Calculated properties

formula, system, method, minimum interatomic distance between C of the adsorbed molecule and Ti of the substrate surface [Å], Bader charge of the adsorbate [e]
bare TiN(100) surface, "pyrrole adsorbed, in-plane cell area 1.16 nm²", r2SCAN+rVV10, 2.96, 0.00